Simulation summary

hydrogen interstitial defect in a-Ga-Zn-O, Ga/Zn = 1/1, averaged over sites by DD-PBE0 (remark: a learned potential made the glass; leaves out levels buried in the valence band, so may be too shallow) → occupied H single-particle level referenced to the conduction band edge, charge -1 -3.63 eV
H_i in a-In-Ga-Zn-O (In:Ga:Zn = 1:4:1), average over 4 sites with 2 Ga around the site by HSE06 hybrid DFT (remark: a learned potential made the glass; probably too shallow; leaves out levels buried in the valence band) → occupied H single-particle level referenced to the conduction band edge, charge -1 -2.37 eV
hydrogen interstitial defect in a-Ga-Zn-O, Ga/Zn = 1/2, average over 11 sites with 2 Zn around the site by HSE06 hybrid DFT (remark: a learned potential made the glass; probably too shallow; leaves out levels buried in the valence band) → occupied H single-particle level referenced to the conduction band edge, charge -1 -2.32 eV
H_i in a-In-Ga-Zn-O (In:Ga:Zn = 3:1:2), average over 3 sites with 2 In around the site by HSE06 hybrid DFT (remark: a learned potential made the glass; probably too shallow; leaves out levels buried in the valence band) → occupied H single-particle level referenced to the conduction band edge, charge -1 -1.94 eV
H_i in a-In-Ga-Zn-O (In:Ga:Zn = 2:3:1), average of 4 sites, each surrounded by 1 Ga + 1 Zn by HSE06 hybrid DFT (remark: a learned potential made the glass; probably too shallow; leaves out levels buried in the valence band) → occupied H single-particle level referenced to the conduction band edge, charge -1 -2.10 eV
interstitial H in amorphous In-Zn oxide (In:Zn = 1:2), mean over sites by DD-PBE0 (remark: a learned potential made the glass; leaves out levels buried in the valence band, so may be too shallow; some of its traps are shallow in r2SCAN, and may ionise in a larger cell) → occupied H single-particle level referenced to the conduction band edge, charge -1 -2.25 eV
hydrogen interstitial defect in a-In-Zn-O, In/Zn = 1/5, averaged over sites by HSE06 (relaxed in HSE06) (remark: a learned potential made the glass; probably too shallow; leaves out levels buried in the valence band, so may be too shallow) → occupied H single-particle level referenced to the conduction band edge, charge -1 -1.66 eV
H_i in a-In-Ga-Zn-O (In:Ga:Zn = 5:1:6), average of 5 sites, each surrounded by 1 In + 1 Zn by HSE06 hybrid DFT (remark: a learned potential made the glass; probably too shallow; leaves out levels buried in the valence band) → occupied H single-particle level referenced to the conduction band edge, charge -1 -1.64 eV
H_i in a-In-Ga-Zn-O (In:Ga:Zn = 1:2:1), average of 10 sites, each surrounded by 1 Ga + 1 Zn by HSE06 hybrid DFT (remark: a learned potential made the glass; probably too shallow; leaves out levels buried in the valence band) → occupied H single-particle level referenced to the conduction band edge, charge -1 -2.35 eV
H_i in a-In-Ga-Zn-O (In:Ga:Zn = 1:1:4), averaged over sites by HSE06 hybrid DFT (remark: a learned potential made the glass; probably too shallow; leaves out levels buried in the valence band, so may be too shallow) → occupied H single-particle level referenced to the conduction band edge, charge -1 -1.98 eV
H_i in a-In-Ga-Zn-O (In:Ga:Zn = 2:1:3), averaged over sites by HSE06 hybrid DFT (remark: a learned potential made the glass; probably too shallow; leaves out levels buried in the valence band, so may be too shallow) → occupied H single-particle level referenced to the conduction band edge, charge -1 -1.76 eV
H_i in a-In-Ga-Zn-O (In:Ga:Zn = 2:1:2), averaged over sites by DD-PBE0 (remark: a learned potential made the glass; leaves out levels buried in the valence band, so may be too shallow) → occupied H single-particle level referenced to the conduction band edge, charge -1 -2.63 eV